1. Ir-Cu compound Ir7Cu (Fm-3m), on the lattice of Pt7Cu: PBEsol resistivity ρ at 300 K 19.8 μΩ-cm
2. HfNb2CN2 (I4mm): PBEsol ρ0λ within the basal plane 5.545 10⁻¹⁶ Ω m², (ρλ)_c 78.54 10⁻¹⁶ Ω m², Poisson's ratio (Hill) 0.261, longitudinal wave speed cL in a polycrystal 7.184 km/s, speed of sound (shear waves, polycrystal) 4.085 km/s, θD^el 606.9 K
3. BaSi2 (P6/mmm), -3% biaxial strain in the (11-20) plane: MS-B86bl density of electronic states g(E) within roughly 0.2 eV on either side of the Fermi level 0.535 states/eV per atom, Fermi-surface average of vF 5.689 10⁵ m/s, average in-plane normal stress (+ tensile, − compressive) -3.524 GPa
4. alpha-BeCl2 (Ibam): rev-vdW-DF2 calculated energy band gap 6.34 eV
5. Al3NPSb (P3m1): PET-MAD-S 1.6 (machine-learned potential) lowest zone-center optical phonon frequency (negative if imaginary) 60.08 1/cm
6. Mg-Sc-Mn compound MgSc3Mn2 (P4/mmm): PBEsol C13 52.71 GPa, C33 87.35 GPa, C44 48.22 GPa, maximum local spin moment 1.864 Bohr magnetons, Poisson's ratio (Hill) 0.281, longitudinal wave speed cL in a polycrystal 5.342 km/s
7. Co-Pt-Al compound Co2Pt2Al (C2/m): PBEsol calculated energy band gap 0.00 eV
8. Zr-Ru compound Zr5Ru3 (P4/mmm): LDA density of electronic states g(E) within roughly 0.2 eV on either side of the Fermi level 0.701 states/eV per atom
9. ordered Mg0.125Cd0.875S (P3m1): PBEsol hole effective mass (harmonic mean over directions) 0.386 m₀, VRH shear modulus G 17.29 GPa, E_Hill 47.38 GPa, C11 85.09 GPa, C12 51.74 GPa
10. Sr-Cd-In compound Sr2CdIn3 (Cm): HSE06 calculated energy band gap 0.00 eV
11. CsKLi2Te2 (P4mm): r²SCAN ε(0) 8.5
12. W-Cu compound W7Cu (C2/m): HSE06 ΔHf 0.22 eV per atom